Calculated properties

r2SCAN ΔSCF on HSE06 geometries gives a Si atom (bonded to 3 O at 1.66 to 1.70 Å and 1 Zr at 2.88 Å; 1.4 Å from the defect's centre; 0.9 Å into the amorphous SiO2 from the interface) at an O vacancy (charge 0; 0.3 Å into the amorphous ZrO2 from the interface) in a stack of amorphous ZrO2 on amorphous SiO2 (remark: atoms' shifts narrowly missed their lab check; one small model of the interface; the frozen core made Si's shifts 12% too large in test molecules) an EB(Si 2p, with defect) − EB(Si 2p, same atom without defect) of -1.45 eV.